r2SCAN+rVV10 run on C2O5F2 (P4_12_12, tetragonal) finished: calculated smallest direct band-gap energy Eg,dir = 5.39 eV
HSE06+D3 run on CaHfGe2Se6 (R3) finished: calculated smallest direct band-gap energy Eg,dir = 2.06 eV, calculated energy gap including spin-orbit interaction = 2.01 eV, calculated density = 5.59 g/cm³, signed distance to the hull of all other phases (positive above) = 49 meV per atom
DFT-HSE06 run on CaSrLi3PN4 (P2_1/m, monoclinic) finished: calculated smallest direct band-gap energy Eg,dir = 3.57 eV, calculated energy gap including spin-orbit interaction = 3.47 eV, calculated density = 3.37 g/cm³, signed distance to the hull of all other phases (positive above) = -3 meV per atom
DFT-r2SCAN run on SiOS3 (P3_1, trigonal) finished: calculated smallest direct band-gap energy Eg,dir = 3.02 eV
DFT-HSE06 run on Ac4Si2PO8Cl (P21/m) finished: calculated smallest direct band-gap energy Eg,dir = 3.18 eV, calculated energy gap including spin-orbit interaction = 3.09 eV
DFT-HSE06 run on Ti2GeO6 (I4/m, tetragonal) finished: calculated smallest direct band-gap energy Eg,dir = 4.05 eV
DFT-r2SCAN run on Be4ThN4 (Cmmm) finished: calculated smallest direct band-gap energy Eg,dir = 2.00 eV
HSE06+D3 run on Al2InAs3 (Cc, monoclinic) finished: calculated smallest direct band-gap energy Eg,dir = 2.26 eV, calculated energy gap including spin-orbit interaction = 1.94 eV, calculated density = 4.60 g/cm³, signed distance to the hull of all other phases (positive above) = 3 meV per atom
DFT-HSE06 run on Ba5B3O9Br (P6_3, hexagonal) finished: calculated smallest direct band-gap energy Eg,dir = 4.66 eV
DFT-HSE06 run on Ra3SiO5 (I4/mcm, tetragonal) finished: calculated smallest direct band-gap energy Eg,dir = 4.59 eV
DFT-HSE06 run on Ti2HfO6 (C2/m, monoclinic) finished: calculated smallest direct band-gap energy Eg,dir = 4.89 eV
DFT-HSE06 run on Sr2La2O5 (Cmce) finished: calculated smallest direct band-gap energy Eg,dir = 4.95 eV, calculated energy gap including spin-orbit interaction = 4.91 eV, calculated density = 6.20 g/cm³, signed distance to the hull of all other phases (positive above) = 84 meV per atom